formula	space group	case	functional	remark	result
isolated system of one neutral carbon atom and one neutral germanium atom	-	lowest state found, referenced to the free atoms	scalar-relativistic PBE0	not checked against measurements	interaction potential at an internuclear distance of 0.4 Å 785.9 eV; interaction potential at an internuclear distance of 0.45 Å 555.6 eV; interaction potential at an internuclear distance of 0.5 Å 399.0 eV; interaction potential at an internuclear distance of 0.6 Å 217.5 eV; interaction potential at an internuclear distance of 0.7 Å 126.5 eV; interaction potential at an internuclear distance of 0.8 Å 76.72 eV
hexagonal MoP	P-6m2, #187	freestanding 1.75 nm thick membrane with (0001) surface orientation, made, 11 atomic planes, Mo termination on each side, ordered F adsorption on the top surface at 5.5 atoms nm⁻²	PBEsol + non-self-consistent spin-orbit coupling on rescaled r2SCAN geometries	-	density of states at the Fermi energy per conductor atom 0.560 states/(eV atom)
amorphous In-Ga-Zn-O (In:Ga:Zn = 3:1:1)	-	Ga atom (bonded to 5 O; to 4 O without the defect; 2.75 Å from the defect) at interstitial H (charge -1; as H on metal; nearest metals In at 1.8 Å, Zn at 1.9 Å, Ga at 2.7 Å, In at 2.9 Å and In at 3.3 Å)	HSE06 on r2SCAN geometries	such values missed their lab check; a learned potential made the glass; usually not the lowest form at this charge	C_Q(⁷¹Ga) 25.0 MHz
otherwise clean Si(001)-2×1 with rebonded SB steps	-	reaction Br* + H* → HBr(g) (recombinative desorption) at two neighbouring rebonded atoms at a step's foot (Si-Br and Si-H), 4.73 nm² cell	r2SCAN+rVV10	a structure isn't fully relaxed; other bonds change too; the steps were kept buckled, though a level form with spins is lower in some methods	ZPE contribution to the reaction energy, taken to the separated products -0.10 eV
gaseous Ru(EtCp)(CO)2	-	name: dicarbonyl(ethylcyclopentadienyl)ruthenium	ωB97X-D3(BJ)	-	length of the shortest bond between central Ru and ligand C 1.881 angstrom; longest centre–ligand distance r_max(Ru–C) 2.276 angstrom; carbon–ruthenium–carbon angle 93 deg; smallest C-Ru-EtCp angle 128 degrees; largest C-Ru-EtCp angle 130 degrees
the gas-phase reaction Si(CH3)2(N(CH3)2)2 + SiH(OSiH3)3 → SiH(CH3)2(N(CH3)2) + Si(OSiH3)3(N(CH3)2)	-	second reactant: a molecular model of a hydride; surface modeled: silica	ωB97X-D3(BJ)	-	r(Si–H) for the bond formed in the first product 1.49 angstrom; BO_Mayer(Si–H) of the new bond in product 1 0.94; net atomic charge of Si in the first product by Hirshfeld partitioning 0.39 e; Si–N internuclear separation for the new bond in the second-listed product 1.69 angstrom; Mayer's bond order for the new silicon-nitrogen bond in the second-listed product 1.21; q(Si) (Hirshfeld, reaction site, second product) 0.57 e
non-crystalline SiO2 with 4.1 surface OH groups per square nanometer	-	MoO2Cl2 adsorbed on a full inhibitor layer of 2,2,6,6-tetramethyl-3,5-heptanedione (enol) (bound by Hthd + OH* → C11H19O2* + H2O; 1.4 per nm²), less one molecule per cell,, slab cell with a surface area of 1.45 nm²	r2SCAN+rVV10	one patch of a glass that a learned potential made; the slab has a lower form	closest approach of the molecule's Mo to any surface O atom 2.35 angstrom; z(Mo, precursor) − z(top heavy atom, undisturbed layer) -0.9 angstrom; Q_Bader(adsorbate) -0.06 e
vacuum-separated HfO2 (011) slab containing 5 cation planes and constructed from the non-centrosymmetric orthorhombic structure (space group Pca2_1)	-	uncapped clean surfaces, c-axis polar	r2SCAN+rVV10	the same calculation in HSE06 missed its lab check; the k-mesh can miss a band edge	ionisation energy from the bulk band edge (polarisation's positive face) 5.61 eV; E_vac − E_VBM(bulk) at the negative polar surface 7.16 eV
rhombohedral LiNbO3	R3c, #161	LiNbO3-type crystal, [0001] compressive loading, cell otherwise free to relax	DFT-r2SCAN	-	ΔV/V0 at a compressive strain of 0.8% -0.4 %; ΔV/V0 at a compressive strain of 2% -0.9 %; ΔV/V0 at a compressive strain of 4% -1.9 %; ΔV/V0 at a compressive strain of 6% -2.9 %; ΔV/V0 at a compressive strain of 8% -3.8 %; ΔV/V0 at a compressive strain of 10% -4.6 %
*H2O → *OH + *H on Rh(111) predosed with chlorine to 7.0 atoms nm⁻²	-	lateral cell area: 1.01 nm²	optB88-vdW//rev-vdW-DF2	the same calculation in rev-vdW-DF2 missed its lab check on clean surfaces' barriers	intrinsic activation energy of the surface step, from the adsorbed reactant 1.57 eV; transition-state energy relative to the separately adsorbed products 0.54 eV; ETS relative to the gas-phase reactant 0.89 eV; difference in gas-referenced transition-state energy between the covered and clean surfaces (covered − clean) 0.45 eV
zinc and zirconium co-doped GaN, rocksalt phase, at 4.17% and 4.17% of the cation sites, respectively	-	σ = 0, single SQS configuration, Ga44Zn2Zr2N48	r2SCAN+rVV10	-	CN_eff(N) 5.9; mean N bond length 2.115 angstrom
defect complex V_O + 2 H near the heterointerface of an amorphous SiO2 film on amorphous InGaZnO4	-	depth in a-InGaZnO4 = 2.2 Å, relative to interface 1	DFT-HSE06	one site in one model; a lower structure may be missing; the passivant doesn't stay bonded at the defect; includes a wider rearrangement of the stack; an unsure charge correction; not checked against measurements	passivation energy with respect to molecular H2 for EF at midgap of amorphous InGaZnO4 (exothermic < 0) -4.25 eV
the reaction AlHCl* → AlCl* + H* on Al/Rh-terminated RhAl(110)	-	-	r2SCAN+rVV10//rev-vdW-DF2	the same calculation in rev-vdW-DF2 missed its lab check; a bond is so stretched that an adsorbate may be little more than its pieces	intrinsic activation energy of the surface step, from the adsorbed reactant 0.02 eV
reaction of [Si(OH)4] with C3H6O3 in water to give [Si(C3H5O3)(OH)3] and H2O	-	ligand, in any protonation state: L-lactate	PBE0-D3(BJ)/SMD//B3LYP-D4 with no outer waters	not checked against measurements, and ωB97M-V/SMD's mean absolute error on binding constants is 8.1 log units	log Keq at 25 °C -2.8
Co(EtCp)2 adsorbed on hydroxylated α-Al2O3(0001), with 15.3 bridging OH per nm²	-	intact molecule, surface coverage 0.73 nm^-2	ωB97M-V//r2SCAN+rVV10	not checked against measurements	E_slab+ads − E_slab − E_ads,free -1.10 eV
dissociation of adsorbed Al(CH3)Br2 into adsorbed AlBr2 and CH3 on the Al-terminated Al3Ta(110) surface	-	-	rev-vdW-DF2	this method puts whole depositions too far uphill	reaction energy at infinite separation of the adsorbed species 0.57 eV
amorphous In-Ga-Zn oxide (In:Ga:Zn = 3:2:1)	-	O atom (bonded to 3 In and 1 Ga; 2.65 Å from the defect) at interstitial H (charge -1; as H on metal; nearest metals In at 1.9 Å, In at 2.0 Å, Ga at 2.8 Å, Ga at 3.0 Å and In at 3.5 Å)	HSE06 on r2SCAN geometries	such values missed their lab check; a learned potential made the glass; the structure isn't a minimum in HSE06; usually not the lowest form at this charge	C_Q(¹⁷O) -2.04 MHz
amorphous HfO2 on amorphous SiO2	-	Si atom (bonded to 4 O at 1.59 to 1.71 Å; 2.1 Å from the defect's centre; 1.6 Å into the amorphous SiO2 from the interface) at an O vacancy (charge +2; 0.3 Å into the amorphous HfO2 from the interface) in a stack	PBEsol ΔSCF on HSE06 geometries	atoms' shifts narrowly missed their lab check; one small model of the interface; includes a wider rearrangement of the stack; atoms move off their sites; the frozen core made Si's shifts 12% too large in test molecules	Si 2p BE shift vs. the same atom without the defect 1.74 eV; initial-state contribution to the Si 2p core-level shift relative to the same atom without the defect 1.66 eV; final-state (screening) contribution to the Si 2p binding energy shift relative to the same atom in the defect-free structure 0.08 eV
InGaZnO4 quenched into the amorphous state at 3 K ps⁻¹	-	Ga atom (with a share of the trapped electrons; neighbours O at 1.84, 1.89 and 1.99 Å; nearest metal In at 2.81 Å; 1.64 Å from the defect) at an O vacancy (charge 0; the missing O was bonded to 2 In and 1 Ga; nearest metals Ga at 1.6 Å, In at 1.8 Å, In at 2.4 Å, Ga at 3.3 Å and Zn at 3.4 Å)	r2SCAN ΔSCF	not checked against measurements; a learned potential made the glass	Ga 2p XPS binding energy shift vs. the mean over Ga atoms in the defect-free film -0.47 eV
subsurface interstitial B under the Si-terminated CoSi2(111) surface	-	2.0 B atoms/nm², most stable site 2.58 to 5.16 Å deep	rev-vdW-DF2	this method missed its lab check on pure metals; the thin clean slab is slightly more stable with its upper planes slid	incorporation energy of B with μ_B = E(BH3) − 3/2 E(H2) (gas-phase molecules, negative when exothermic) 0.97 eV; energy relative to adsorbed B 1.02 eV
H* on clean RuO2(110)	-	adsorbate density 0.85 nm^-2	rev-vdW-DF2	the same calculation in r2SCAN+rVV10 missed its lab check	E_slab+ads − E_slab − E_ads,free -3.50 eV; adsorption energy referenced to half a gas-phase H2 molecule -1.07 eV
tetragonal TiAlN2	I41/amd, #141	tin diffusing by the vacancy mechanism, ordered compound, not a random alloy, X_N–V_N pair (X = migrating atom)	PBEsol on r2SCAN geometries	the same calculation in r2SCAN missed its lab check; diffusion in real samples may be far faster	Q with thermal equilibrium vacancies (relative to N2) 5.96 eV
pristine W(110)	-	HfCl4 adsorbed on a full inhibitor layer of 1-hexene (bound by BuCHCH2 → C6H11* + ½ H2; 3.4 per nm²), slab cell with a surface area of 1.48 nm²	rev-vdW-DF2//r2SCAN+rVV10	not checked against measurements	adsorption energy of the intact molecule, negative when bound -0.45 eV
gaseous AlCl2(NEt2)	-	name: dichloro(diethylamido)aluminium	r2SCAN-D4//ωB97X-D3(BJ)	this method's mean absolute error is over its lab check's limit	vertical ionisation energy (VIE) 8.38 eV